Crystal	Space group	Functional	Result
Y4RuPt3	P4/mmm	r²SCAN	density of states at the Fermi level with spin-orbit coupling 0.43 per eV per atom; binding energy per atom relative to free atoms (SOC included) 5.76 eV atom⁻¹
TaIrSe4	Cm	r²SCAN+rVV10	elastic tensor component C44 47.8 GPa; elastic tensor component C55 10.7 GPa; elastic tensor component C66 20.8 GPa; elastic tensor component C15 3.5 GPa; elastic tensor component C25 -5.3 GPa; elastic tensor component C35 -33.9 GPa
LiZnCrF6	P-31c	HSE	calculated energy band gap 5.71 eV
MnCo3P4	Pm	r²SCAN	volume 11.3 Å³ per atom
CsPu3F10	C2/m	r²SCAN+U	Pu-site μ_spin magnitude (incl. SOC) 4.25 Bohr magnetons; total spin magnetization with SOC 14.55 μB per formula unit
BaOs2P2	I4/mmm	r²SCAN	real part of the dielectric constant at a wavelength of 633 nm 1.2; imaginary dielectric function ε2(633 nm) 13
C5H9N3S	P-1	r²SCAN+rVV10	electric field gradient (EFG) Vzz at sulfur nuclei 21.5 ×10²¹ V/m²; EFG asymmetry parameter η at the S site 0.44; magnitude of the S quadrupole coupling constant 36.0 MHz; highest ν_NQR(S) 18.6 MHz
NaCuPaSe4	P21/m	r²SCAN	average Bader volume of Na 10.8 Å³; average Bader volume of Cu 13.8 Å³; average Bader volume of Pa 19.6 Å³; average Bader volume of Se 31.1 Å³